Simulation summary

compound; space group; case; theory; remark; result
a-InGaZnO (In:Ga:Zn = 4:1:1); -; "O atom (bonded to 2 In and 1 Ga; 4.00 Å from the defect) at an O vacancy holding one H (charge +1; as H on metal; the missing O was bonded to 4 In; nearest metals In at 2.0 Å, In at 2.1 Å, In at 2.2 Å, In at 2.8 Å and In at 3.7 Å)"; r2SCAN; "such values missed their lab check; a learned potential made the glass"; "quadrupole coupling C_Q of ¹⁷O 5.30 MHz; field-gradient asymmetry η 0.11"
hexagonal TaN; P-6m2; point defect Cu_i; PBEsol on r2SCAN geometries; not checked against measurements; solution energy (against bulk Cu) 7.64 eV
glassy InGaZnO4; -; "O atom (bonded to 2 In and 2 Zn; 2.54 Å from the defect) at interstitial H (charge +1; as a hydroxyl; nearest metals Zn at 2.5 Å, Zn at 2.5 Å, In at 2.6 Å, Zn at 2.7 Å and Ga at 3.1 Å)"; LAK on r2SCAN geometries; "such values missed their lab check; a learned potential made the glass; includes a lasting rearrangement of the glass"; quadrupole coupling C_Q of ¹⁷O 1.85 MHz
cubic Al; Fm-3m; cleavage along a (111) plane doped with Ti at Al sites, Γ_Ti = 3.63 nm⁻² (1 per 4 primitive 2D cells), cell charge q = 0, cleaved between atomic planes spaced by 2.30 Å; PBEsol on rescaled r2SCAN geometries; "not checked against measurements; may be of another magnetic state"; relaxed work of separation (both faces together) 2.19 J/m²
w-AlN:B with B at 8.33% of cation sites; -; (0001) film, in-plane biaxial strain -3%, a single quasi-random Al44B4N48 configuration; r2SCAN+rVV10; this method missed its lab check; "optical permittivity perpendicular to c 4.19; optical permittivity along c 4.48"
interstitial N at the coincidence interface of Si-terminated NiSi2(111) with Ti-terminated TiN(111); -; one solute per 0.88 nm² of interface, lattice-matched at 7:12 surface cells with a 10.9° twist, mismatch strain of -2.8% and -2.8% taken up by TiN; RPBE; "not checked against measurements; an idealized interface, with no sites tried inside the TiN"; segregation energy from an interstitial site in bulk NiSi2 (negative if bound) (most stable site) -2.06 eV
isolated neutral V–Pd atom pair; -; sign convention: + for a positive Pd end, state: lowest found; scalar-relativistic r2SCAN; -; "dipole moment (0.6 Å apart) -3.22 D; dipole moment (0.7 Å apart) -2.48 D; dipole moment (0.8 Å apart) -2.43 D; dipole moment (0.9 Å apart) -2.67 D; dipole moment (1 Å apart) -2.82 D; dipole moment (1.1 Å apart) -2.96 D"
cubic ordered InAs0.25P0.75; P-43m; point defect W_i, atomically ordered alloy, each species in equilibrium with its pure elemental phase; HSE06; "a lower state may be missing; a hybrid suits this metal reservoir poorly; not checked against measurements"; "formation energy with Fermi level in mid gap 4.62 eV; most stable charge with Fermi level in mid gap 2 e; formation energy with Fermi level at valence band top (charge +4) 2.98 eV; formation energy with Fermi level at valence band top (charge +3) 3.08 eV; formation energy with Fermi level at valence band top (charge +2) 3.47 eV; formation energy with Fermi level at valence band top (charge +1) 4.22 eV"
the reaction cyclo[CH2CH2CH2CHCH]* → cyclo[CH2CH2CHCHCH]* + H* on Si-terminated MnP-type RhSi(011) (axes b < a < c); -; -; optB88-vdW//rev-vdW-DF2; not checked against measurements; reaction energy (each species adsorbed separately) 0.06 eV
gas-phase reaction TiPh(NMe2)3 → Ti(NMe2)3 + Ph; -; -; ωB97M(2)//PBE0-D3(BJ); not checked against measurements; bond dissociation enthalpy at 298 K 334.7 kJ/mol
isolated neutral Ca–Re atom pair; -; lowest electronic state found, interaction energy divided by the bare nuclear Coulomb repulsion; scalar-relativistic r2SCAN; not checked against measurements; "screening function (0.3 Å apart) 0.119; screening function (0.35 Å apart) 0.0925; screening function (0.4 Å apart) 0.0726; screening function (0.45 Å apart) 0.0572; screening function (0.5 Å apart) 0.0457; screening function (0.6 Å apart) 0.0302"
tetragonal (P42/nmc) Hf0.5Zr0.5O2 with Sr on 3.12% of the cation sites and compensating vacancies on 1.56% of the O sites; -; clamped to the polar phase's (111) plane at +2% biaxial strain, in its own lowest orientation, one quasi-random Zr16Hf15SrO63 cell; r2SCAN+rVV10; the tetragonal cell is distorted, and is tetragonal only on average; "mean Bader charge of Sr 1.60 e; mean Bader charge of Hf 2.73 e; mean Bader charge of Zr 2.69 e; mean Bader charge of O -1.36 e"
clean (01-12)-oriented α-Fe2O3 slab; -; reaction Fe(acac)3* + 3 H* (on O) → Fe vacancy holding 3 H + Fe(acac)3(g) at a top Fe atom (originally bonded to 5 O), 1.35 nm² slab cell; RPBE//r2SCAN+rVV10; "not checked against measurements; a state may be metastable; another spin state is close in energy; crowded by its periodic images"; desorption energy of the etch product -1.06 eV
short-circuited Pd/KNbO3/Pd heterostructure (tetragonal P4mm film, all layers (001)-oriented); -; 17 cation planes thick, ending in KO, fcc Pd strained to fit the film, abrupt single-domain model; spin-polarized r2SCAN+rVV10 on geometries relaxed without spin; the same calculation in HSE06 missed its lab check; "electron barrier (interface that the polarization points away from) 1.56 eV; electron barrier (interface that the polarization points toward) 0.74 eV; hole barrier (interface that the polarization points away from) 0.42 eV; hole barrier (interface that the polarization points toward) 1.24 eV"
GaAs (F-43m) with Sn on 6.25% of the Ga sites (1.4×10²¹ cm⁻³); -; periodic array of neutral dopants, at the undoped r2SCAN lattice, no spin-orbit coupling; r2SCAN; not checked against measurements; dopant scattering potential for electrons (rms matrix element times cell volume, between states 1.11 Å⁻¹ apart and 0.41 eV from the band edge) 46 eV Å³
CF2ICF2⁺ formation from gas-phase CF2ICF2I (e⁻ + CF2ICF2I → CF2ICF2⁺ + I + 2e⁻); -; parent molecule: tetrafluoro-1,2-diiodoethane; ωB97M-V//ωB97X-D3(BJ); -; thermochemical threshold energy at 0 K 10.58 eV